Simulation summary

Task: estimate the GGA-PBEsol result for N-decorated (21-31) twin boundary in hcp Ru (one solute atom per 0.93 nm²) (remark: the same calculation in r2SCAN missed its lab check).
Answer: segregation energy at the most stable site, relative to an interstitial site in bulk Ru (negative = favorable segregation) -1.74 eV